Computed values

| Crystal | System | Theory | Remark | Result |
|---|---|---|---|---|
| a-InGaZnO4 (cooled at 3 K/ps) with interstitial O | site whose relaxed q = 0 state is a peroxy group, bonds in Å: first O to Ga 1.92 and In 2.22, second O to Ga 1.94 and In 2.14 | HSE06 (relaxed in HSE06) | a learned potential made the glass; not checked against measurements, and a related check on crystals missed; one site in one model | correlation energy U including structural relaxation -0.60 eV |
| C vacancy near the interface of SiO2 on 4H-SiC(1-100) | 4-fold Si-coordinated site in 4H-SiC, 5.6 Å away from interface 1 | r2SCAN | one site in one model; the same calculation in HSE06 missed its lab check | U_eff (q = +1) 0.32 eV; U_eff (q = 0) 0.79 eV |